Computed values

Formula  Symmetry  Functional  Result
yttrium(III) sulfide (Y$_{2}$S$_{3}$)  C2/m  r²SCAN+rVV10  gap slope with pressure -65.4 meV/GPa; calculated gap slope with log volume 3.49 eV; calculated least direct gap slope with log volume 1.81 eV; hydrostatic bulk modulus 53.3 GPa
Al2 Se4 Te1  I4/m  r²SCAN+rVV10  gap slope with pressure -9.8 meV/GPa; calculated gap slope with log volume 0.25 eV; calculated least direct gap slope with log volume 0.58 eV; hydrostatic bulk modulus 25.0 GPa
Ca1 H1 Mn1 P1  P4/nmm  DFT (r2SCAN)  gap slope with pressure -52.5 meV/GPa; calculated gap slope with log volume 2.77 eV; log moment slope with log volume 0.42; hydrostatic bulk modulus 52.7 GPa
Cl3 F3 N3 P3  Cmc2$_{1}$  r²SCAN+rVV10  gap slope with pressure 82.7 meV/GPa; calculated gap slope with log volume -0.94 eV; calculated least direct gap slope with log volume -1.23 eV; hydrostatic bulk modulus 11.4 GPa